Calculated properties

* orthorhombic Pd2Se2S (Pmmn): r2SCAN+rVV10 mean atomic volume 22.2 Å^3/atom
* MgZnCl4 (I41cd), (101) surface: r2SCAN surface energy 0.27 J/m2